DFT results

formula, space group, system, theory, result
KZnP, P63/mmc, on the lattice of RbZnP, DFT-LDA, lowest zone-center optical phonon frequency (negative if imaginary) 47.65 cm^-1
In3Al4P4As3, R3m, constrained to the In3Al4P4Sb3 lattice, GGA-PBEsol, lowest zone-center optical phonon frequency (negative if imaginary) 30.90 cm^-1
Mg4SnSe2Te3, R3m, +1% biaxial strain in the (0001) plane, GGA-PBEsol, lowest zone-center optical phonon frequency (negative if imaginary) 46.02 cm^-1
ZnBi2TiO6, R3, -, GGA-PBEsol, lowest zone-center optical phonon frequency (negative if imaginary) 87.83 cm^-1; average high-frequency dielectric constant 6.876; isotropically averaged refractive index n(λ → ∞) 2.622; signed birefringence (nε − nω) -0.164
CuCdAlS3, Cm, "ε_biax = +2% in the (001) plane, all other strains zero", GGA-PBEsol, lowest zone-center optical phonon frequency (negative if imaginary) 62.60 cm^-1
C2Br4S2, P21/c, on the lattice of C2Cl4S2, PET-MAD-S 1.6+D3(BJ) (machine-learned potential), lowest zone-center optical phonon frequency (negative if imaginary) 14.28 cm^-1
rock-salt BaO, Fm-3m, +0.5% biaxial strain in the (110) plane, GGA-PBEsol, lowest zone-center optical phonon frequency (negative if imaginary) 78.31 cm^-1
LiZnAs, R-3m, -, rVV10, lowest zone-center optical phonon frequency (negative if imaginary) 48.40 cm^-1
ScNi2Pb, Fm-3m, -, HSE, lowest zone-center optical phonon frequency (negative if imaginary) 77.18 cm^-1
Cu2HgGeTe2SSe, Cm, "+2.4% uniaxial strain along [001], other dimensions held", r²SCAN, lowest zone-center optical phonon frequency (negative if imaginary) 23.27 cm^-1
Au2Ag2SnSb, I4mm, constrained to the Au2Cu2SnSb lattice, GGA-PBEsol, lowest zone-center optical phonon frequency (negative if imaginary) 53.33 cm^-1
FeCuP, P4/nmm, -, HSE, lowest zone-center optical phonon frequency (negative if imaginary) 76.42 cm^-1
4H-SiC, -, +4.5% shear deformation between [0001] and [1-100], GGA-PBEsol, lowest zone-center optical phonon frequency (negative if imaginary) 186.5 cm^-1
ordered Ga0.6In0.4Bi, I-4m2, -, DFT-LDA, lowest zone-center optical phonon frequency (negative if imaginary) 24.17 cm^-1
Ag3Pd, Pm-3m, constrained to the Ag3Cu lattice, HSE, lowest zone-center optical phonon frequency (negative if imaginary) 122.0 cm^-1
HfTa2Nb2, C2/m, constrained to the TiTa2Nb2 lattice, PET-OMAD-S (machine-learned potential), lowest zone-center optical phonon frequency (negative if imaginary) 73.02 cm^-1
ZnSnBr6, R-3, -, r²SCAN, lowest zone-center optical phonon frequency (negative if imaginary) 35.28 cm^-1
TaCoNiCu, Pmmm, -, GGA-PBEsol, lowest zone-center optical phonon frequency (negative if imaginary) 135.7 cm^-1
rocksalt TiN, -, "biaxial ε∥ = +1%, (111) plane", MEAM (force field), lowest zone-center optical phonon frequency (negative if imaginary) 532.8 cm^-1
NbCo3Al2, P4/mmm, -, HSEsol, lowest zone-center optical phonon frequency (negative if imaginary) 143.5 cm^-1
RhIn2, P4/mmm, constrained to the CoIn2 lattice, GGA-PBEsol, lowest zone-center optical phonon frequency (negative if imaginary) 99.58 cm^-1
ordered Mg0.4Cd0.6S, R-3m, "biaxial ε∥ = -2%, (10-10) plane", GGA-PBEsol, lowest zone-center optical phonon frequency (negative if imaginary) 55.04 cm^-1
Pd4Se, P-421c, "+3.6% uniaxial deformation along [001], cell otherwise fixed", GGA-PBEsol, lowest zone-center optical phonon frequency (negative if imaginary) 66.29 cm^-1
CaCd2Zn2S5, R3m, -, GGA-PBEsol, lowest zone-center optical phonon frequency (negative if imaginary) 11.14 cm^-1